Simulation summary

We ran transition-state theory on optB88-vdW//r2SCAN+rVV10 on the reaction Ru(PhEt)(Et-chd) → Ru(Et-chd)* + PhEt* (Ru(PhEt)(Et-chd) = (1-ethyl-1,4-cyclohexadiene)(ethylbenzene)ruthenium) at a full inhibitor layer of butanethiol (bound by BuSH → C4H9S* + ½ H2; 6.1 per nm²), less one molecule per cell, on clean Cu(111) surface (1.48 nm² surface unit cell, gas-phase pressure of 10 Pa) (remark: not checked against measurements; a surface atom is drawn up, over an unknown barrier; from a constrained structure, not a true saddle; the inhibitors move aside, over an unknown barrier; with estimated vibrations) and found that its log10 of the first-order rate constant for reaction of the adsorbed species, in s⁻¹, at 250 °C is -13.4. When the reaction O-H* + Ru(tmm)(CO)3 → O-Ru(CO)3(tmm·H)* (Ru(tmm)(CO)3 = tricarbonyl(trimethylenemethane)ruthenium) at a full inhibitor layer of phenylphosphonic acid (bound by PhPO3H2 + OH* → PC6H6O3* + H2O; 3.4 per nm²) on OH-terminated amorphous SiO₂ (4.1 OH nm⁻²) (1.45 nm² surface unit cell, gas-phase pressure of 10 Pa) is calculated with transition-state theory on optB88-vdW//r2SCAN+rVV10 (remark: not checked against measurements; a surface atom is drawn up, over an unknown barrier; from a constrained structure, not a true saddle; one patch of a glass that a learned potential made; the slab has a lower form; with estimated vibrations), the log10 of the first-order rate constant for reaction of the adsorbed species, in s⁻¹, at 250 °C is -33.9.